{"compound": "NbTeI", "space_group": "R3m", "method": "r²SCAN+rVV10 with independent particles and G0W0's gap, at 1064 nm", "birefringence at 1064 nm (if below the direct band gap)": 1.146, "refractive index n at 1064 nm (below the direct band gap)": 4.06}